Calculated properties

Compound, Symmetry, System, Functional, Remark, Result
YAG (YAG), -, Cr interstitial defect (Cr_{i}), DFT-r2SCAN, a lower state may be missing, Cr local moment for q = +4 (PAW sphere) 1.82 μ_B; Cr local moment for q = +3 (PAW sphere) 2.56 μ_B; Cr local moment for q = +2 (PAW sphere) 3.19 μ_B; Cr local moment for q = +1 (PAW sphere) 3.58 μ_B
cubic ordered Ga0.75Al0.25P, "P-43m, cubic", "Al-site Cr (Cr_{Al}), alloy with an ordered atomic arrangement", DFT-r2SCAN, -, Cr local moment for q = -1 (PAW sphere) 3.12 μ_B; Cr local moment for q = -2 (PAW sphere) 3.39 μ_B